According to rev-vdW-DF2, CH3CHI(ads) on CH2CHCHCH2-precovered Ru(0001) with a CH2CHCHCH2 areal density of 2.0 × 10^14 cm⁻² (1.02 nm² surface supercell) (remark: an adsorbed state may be short-lived) has a net charge of the adsorbed species by Bader analysis of -0.13 e, a work function change upon adsorption, ΔΦ of 0.08 eV and a highest harmonic wavenumber of the adsorbate of 3028 cm^-1.